DFT results

We ran HSE on Hf3GeO8 (space group I-42m) (on the lattice of Hf3SiO8) and found that its elastic modulus C33 is 385.4 GPa, its elastic modulus C44 is 26.30 GPa, its Poisson's ratio (Voigt–Reuss–Hill average) is 0.381, its isotropic aggregate V_P is 5.913 km s⁻¹, its speed of sound (shear waves, polycrystal) is 2.591 km s⁻¹ and its Debye temperature derived from elastic moduli is 397.2 K.
When trigonal NaMgBiI6 (sodium magnesium bismuth iodide) (space group P312, #149) is calculated with r²SCAN, the elastic modulus C33 is 20.21 GPa, the elastic modulus C44 is 5.55 GPa, the Poisson's ratio (Voigt–Reuss–Hill average) is 0.300, the isotropic aggregate V_P is 2.305 km s⁻¹, the speed of sound (shear waves, polycrystal) is 1.233 km s⁻¹ and the Debye temperature derived from elastic moduli is 119.7 K.
When ScPt6Zn (space group P4/mmm) is calculated with GGA-PBEsol, the elastic modulus C33 is 331.7 GPa, the elastic modulus C44 is 127.3 GPa, the Poisson's ratio (Voigt–Reuss–Hill average) is 0.314, the isotropic aggregate V_P is 4.566 km s⁻¹, the speed of sound (shear waves, polycrystal) is 2.377 km s⁻¹ and the Debye temperature derived from elastic moduli is 321.3 K.
We ran r²SCAN on hexagonal Zr4PbC2Se (space group P-6m2, #187) (fixed Zr4SnC2Se cell) and found that its elastic modulus C33 is 272.4 GPa, its elastic modulus C44 is 99.90 GPa, its Poisson's ratio (Voigt–Reuss–Hill average) is 0.239, its isotropic aggregate V_P is 5.821 km s⁻¹, its speed of sound (shear waves, polycrystal) is 3.409 km s⁻¹ and its Debye temperature derived from elastic moduli is 434.8 K.
We ran GGA-PBEsol on MgCdZn4Te6 (space group P3m1) and found that its elastic modulus C33 is 88.48 GPa, its elastic modulus C44 is 14.67 GPa, its Poisson's ratio (Voigt–Reuss–Hill average) is 0.322, its isotropic aggregate V_P is 3.602 km s⁻¹, its speed of sound (shear waves, polycrystal) is 1.844 km s⁻¹ and its Debye temperature derived from elastic moduli is 198.3 K.
We ran GGA-PBEsol on rhombohedral Ru-Cu compound Ru2Cu3 (space group R-3m, #166) and found that its elastic modulus C33 is 350.2 GPa, its elastic modulus C44 is 74.44 GPa, its Poisson's ratio (Voigt–Reuss–Hill average) is 0.314, its isotropic aggregate V_P is 5.660 km s⁻¹, its speed of sound (shear waves, polycrystal) is 2.949 km s⁻¹ and its Debye temperature derived from elastic moduli is 424.1 K.
We ran r²SCAN on tetragonal PuSi3 (plutonium silicide) (space group P4/mmm, #123) and found that its elastic modulus C33 is 205.6 GPa, its elastic modulus C44 is 91.33 GPa, its maximum phonon frequency at Γ (simulation cell) is 302.8 cm⁻¹, its maximum spin magnetic moment on a single atom is 4.799 μ_B, its Poisson's ratio (Voigt–Reuss–Hill average) is 0.177 and its isotropic aggregate V_P is 5.025 km s⁻¹.
We ran HSE on rhombohedral Sc2Y2GaN5 (scandium yttrium gallium nitride) (space group R-3m, #166) and found that its elastic modulus C33 is 405.2 GPa, its elastic modulus C44 is 103.5 GPa, its Poisson's ratio (Voigt–Reuss–Hill average) is 0.283, its isotropic aggregate V_P is 7.687 km s⁻¹, its speed of sound (shear waves, polycrystal) is 4.227 km s⁻¹ and its Debye temperature derived from elastic moduli is 610.0 K.
When Ar (solid, Fm-3m) is measured, the Poisson's ratio is 0.261 (76.8 K, Hill average of single-crystal elastic constants). When hcp Ar is calculated with rVV10, the elastic modulus C33 is 9.74 GPa, the elastic modulus C44 is 2.11 GPa and the Poisson's ratio (Voigt–Reuss–Hill average) is 0.280.
When tetragonal Ti-Ta-Al compound TiTa2Al2 (space group P4/mbm, #127) (fixed TiMo2Al2 cell) is calculated with r²SCAN, the elastic modulus C33 is 306.2 GPa, the elastic modulus C44 is 181.7 GPa, the Poisson's ratio (Voigt–Reuss–Hill average) is 0.249, the isotropic aggregate V_P is 6.325 km s⁻¹, the speed of sound (shear waves, polycrystal) is 3.657 km s⁻¹ and the Debye temperature derived from elastic moduli is 485.1 K.
When hexagonal Zr6RuSi2 (zirconium ruthenium silicide) (space group P-62m, #189) (fixed Zr6RuGa2 cell) is calculated with r²SCAN, the elastic modulus C33 is 158.4 GPa, the elastic modulus C44 is 70.82 GPa, the Poisson's ratio (Voigt–Reuss–Hill average) is 0.286, the isotropic aggregate V_P is 5.395 km s⁻¹, the speed of sound (shear waves, polycrystal) is 2.954 km s⁻¹ and the Debye temperature derived from elastic moduli is 359.6 K.
When hexagonal Ba2AuNiSb2 (barium gold nickel antimonide) (space group P-6m2, #187) is calculated with HSE12, the elastic modulus C33 is 73.87 GPa, the elastic modulus C44 is 25.56 GPa, the Poisson's ratio (Voigt–Reuss–Hill average) is 0.315, the isotropic aggregate V_P is 3.387 km s⁻¹, the speed of sound (shear waves, polycrystal) is 1.760 km s⁻¹ and the Debye temperature derived from elastic moduli is 189.1 K.
We ran HISS on trigonal CaPb2S3 (calcium lead sulfide) (space group P-3m1, #164) (fixed CaSn2S3 cell) and found that its elastic modulus C33 is 110.2 GPa, its elastic modulus C44 is 57.05 GPa, its Poisson's ratio (Voigt–Reuss–Hill average) is 0.274, its isotropic aggregate V_P is 4.466 km s⁻¹, its speed of sound (shear waves, polycrystal) is 2.491 km s⁻¹ and its Debye temperature derived from elastic moduli is 284.9 K.
We ran GGA-PBEsol on tetragonal Ta-Co compound TaCo3 (space group I4/mmm, #139) and found that its elastic modulus C33 is 399.1 GPa, its elastic modulus C44 is 171.4 GPa, its Poisson's ratio (Voigt–Reuss–Hill average) is 0.284, its isotropic aggregate V_P is 5.955 km s⁻¹, its speed of sound (shear waves, polycrystal) is 3.272 km s⁻¹ and its Debye temperature derived from elastic moduli is 479.5 K.
When rhombohedral Sc-Ni-Pd-Zn compound Sc4NiPd2Zn (space group R-3m, #166) is calculated with r²SCAN, the elastic modulus C33 is 165.8 GPa, the elastic modulus C44 is 27.76 GPa, the Poisson's ratio (Voigt–Reuss–Hill average) is 0.362, the isotropic aggregate V_P is 4.994 km s⁻¹, the speed of sound (shear waves, polycrystal) is 2.321 km s⁻¹ and the Debye temperature derived from elastic moduli is 299.8 K.
When Li2LaYS4 (space group I-4m2) is calculated with GGA-PBEsol, the elastic modulus C33 is 55.14 GPa, the elastic modulus C44 is 22.60 GPa, the Poisson's ratio (Voigt–Reuss–Hill average) is 0.275, the isotropic aggregate V_P is 5.028 km s⁻¹, the speed of sound (shear waves, polycrystal) is 2.800 km s⁻¹ and the Debye temperature derived from elastic moduli is 333.8 K.
When LaPdPtGe2 (space group I-4m2) is calculated with HSE, the elastic modulus C33 is 193.3 GPa, the elastic modulus C44 is 52.56 GPa, the Poisson's ratio (Voigt–Reuss–Hill average) is 0.328, the isotropic aggregate V_P is 4.268 km s⁻¹, the speed of sound (shear waves, polycrystal) is 2.161 km s⁻¹ and the Debye temperature derived from elastic moduli is 268.4 K.
We ran GGA-PBEsol on MnGa2Al6 (space group P-62c) and found that its elastic modulus C33 is 122.4 GPa, its elastic modulus C44 is 67.07 GPa, its Poisson's ratio (Voigt–Reuss–Hill average) is 0.228, its isotropic aggregate V_P is 6.492 km s⁻¹, its speed of sound (shear waves, polycrystal) is 3.853 km s⁻¹ and its Debye temperature derived from elastic moduli is 511.6 K.
Experiment gives SiC (P63mc) a C33 of 553 GPa (4H, 300 K), a C44 of 163 GPa (4H, 300 K), a Poisson's ratio of 0.14 (4H), a Knoop hardness of 24.47 GPa (4-layer polytype, ceramic, 300 g load, mixed 4H/6H, powder with 0.22 wt% O) and a longitudinal speed of sound of 13.5 km/s (4H). Experiment gives SiC (phase not stated) a transverse speed of sound of 7640 m/s (ceramic, density 3.1 g/cm3, acoustic microscopy pulse echo). We ran GGA-PBEsol on 4H-SiC (space group P63mc) and found that its elastic modulus C33 is 545.8 GPa, its elastic modulus C44 is 157.0 GPa, its Poisson's ratio (Voigt–Reuss–Hill average) is 0.172, its empirical Vickers hardness estimate is 28.09 GPa, its isotropic aggregate V_P is 12.09 km s⁻¹ and its speed of sound (shear waves, polycrystal) is 7.605 km s⁻¹.
We ran HSE on tetragonal Mg-Co-Ga compound MgCo4Ga3 (space group P4/mmm, #123) and found that its elastic modulus C33 is 303.0 GPa, its elastic modulus C44 is 127.1 GPa, its Poisson's ratio (Voigt–Reuss–Hill average) is 0.235, its isotropic aggregate V_P is 6.298 km s⁻¹, its speed of sound (shear waves, polycrystal) is 3.706 km s⁻¹ and its Debye temperature derived from elastic moduli is 538.5 K.
We ran HSE on V5CoSi2 (space group P-4m2) and found that its elastic modulus C33 is 493.4 GPa, its elastic modulus C44 is 114.8 GPa, its Poisson's ratio (Voigt–Reuss–Hill average) is 0.263, its isotropic aggregate V_P is 7.945 km s⁻¹, its speed of sound (shear waves, polycrystal) is 4.508 km s⁻¹ and its Debye temperature derived from elastic moduli is 650.1 K.
When BaLiBi (space group P63/mmc) is calculated with GGA-PBEsol, the elastic modulus C33 is 39.29 GPa, the elastic modulus C44 is 25.99 GPa, the Poisson's ratio (Voigt–Reuss–Hill average) is 0.193, the isotropic aggregate V_P is 3.150 km s⁻¹, the speed of sound (shear waves, polycrystal) is 1.942 km s⁻¹ and the Debye temperature derived from elastic moduli is 200.7 K.
We ran GGA-PBEsol on tetragonal Y-Zr-Pt compound YZrPt6 (space group P4/mmm, #123) and found that its elastic modulus C33 is 316.0 GPa, its elastic modulus C44 is 120.5 GPa, its Poisson's ratio (Voigt–Reuss–Hill average) is 0.304, its isotropic aggregate V_P is 4.537 km s⁻¹, its speed of sound (shear waves, polycrystal) is 2.408 km s⁻¹ and its Debye temperature derived from elastic moduli is 315.6 K.
When trigonal Ba3Fe2GeO9 (space group P-3m1, #164) is calculated with GGA-PBEsol, the elastic modulus C33 is 332.6 GPa, the elastic modulus C44 is 85.14 GPa, the maximum spin magnetic moment on a single atom is 3.064 μ_B, the Poisson's ratio (Voigt–Reuss–Hill average) is 0.250, the isotropic aggregate V_P is 6.539 km s⁻¹ and the speed of sound (shear waves, polycrystal) is 3.773 km s⁻¹.